Computed values

Q: What does HSE06 give for the (100) face of BaCuCrAs2 (barium copper chromium arsenide) (I-4m2, No. 119) (t_film = 8.1 Å)?
A: The computed E_gap is 0.00 eV.

Q: What does PET-OMat-S (machine-learned potential) give for the (11-20) face of Zn3CdSe3Te (P3m1, No. 156) (t_film = 4.1 Å)?
A: The surface formation energy is 0.13 J/m².

Task: estimate the PBEsol result for the (100) face of Ca-Cu-Al compound Ca3Cu2Al7 (C2/m, No. 12) (t_film = 4.5 Å).
Answer: surface formation energy 1.12 J/m²

Q: What does AK13 give for a neutral chromium interstitial (Cr(i)) in Zn2Cr3AlSe8 (zinc chromium aluminum selenide) (R-3m, No. 166) (periodic cell with 28 atoms)?
A: The total spin moment ms of the cell is 24 μ_B and the maximum site-projected spin moment is 4.031 μ_B.

Q: What does HSE06 give for GaAlMgSe2Te2 (C2, No. 5)?
A: The computed E_gap is 2.67 eV.

Task: estimate the r2SCAN+rVV10+SOC result for zinc replacing magnesium (Zn(Mg)) (site 1 of 3) in Cd3Mg3S4Te2 (Cm, No. 8) (on 1 of 9 sublattice sites) (remark: doubtful: it includes the strain energy of another functional's geometry).
Answer: substitution energy 1.50 eV

Task: estimate the r²SCAN result for carbon replacing nitrogen (C(N)) (next to 1 Hf and 5 Ti) in HfZr2Ti5N4 (hafnium zirconium titanium nitride) (Pmm2, No. 25) (on 1 of 12 sublattice sites).
Answer: electronic density of states near the Fermi level (within about 0.4 eV) 0.487 states/eV per atom

Q: What does vdW-DF-cx give for LuScO3 (lutetium scandium oxide) (P63/mmc, No. 194)?
A: The CBM effective mass is 0.88 m_e.

Task: estimate the r2SCAN+D3(BJ)-ATM result for a neutral Zn vacancy (site 2 of 3) in MgCd2Zn3Te6 (Pmm2) (24-atom cell, from the pure elements).
Answer: E_form 2.79 eV

Task: estimate the PBEsol0 result for Sn3Ge3Si10 (Cm, No. 8).
Answer: computed largest energy gap near the Fermi level 1.121 eV and computed HOMO-LUMO gap 1.121 eV

Task: estimate the r²SCAN result for molybdenum replacing palladium (Mo(Pd)) (site 1 of 4) in keithconnite (Pd20Te7) (on 1 of 20 sublattice sites).
Answer: a-axis length 11.94 angstrom, cell parameter along the c axis 11.34 angstrom, mean distance between the dopant and its 10 nearest neighbours 2.815 angstrom and volumetric strain based on volume per atom 0.418 %

Task: estimate the PBEsol+DMFT result for the (001) face of CoSe2 (cobalt selenide) (C2/m, No. 12) (t_film = 8.0 Å).
Answer: largest long-lived d-shell local moment in the paramagnetic state 0.289 μ_B, max. instantaneous d moment 1.445 μ_B and effective mass enhancement 1.395